| formula | symmetry | functional | E_mix (ref. PbMg2I6 and PbMg2Br6, both R3m) [meV per atom] |
|---|---|---|---|
| PbMg2I3Br3 | Pm | PBEsol+D3(BJ) | 9.840 |